Computed values

With r²SCAN+rVV10 with HSE06 band edges, we obtain for Pnnm FeSe2(001) on R-3m RbNdS2(10-14) (remark: 4f levels left out) a valence band step from RbNdS2 to FeSe2 of 0.39 eV and a conduction band step from RbNdS2 to FeSe2 of -1.13 eV.
Calculations on the 193Ir Mössbauer spectrum of Ca2Ir2Sn (C2/c) with r²SCAN yield an iridium quadrupole splitting Δ of -2.40 mm/s, a principal EFG component Vzz at the Ir site of -14.5 ×10²¹ V/m² and an electric field gradient asymmetry η at the iridium nucleus of 0.69.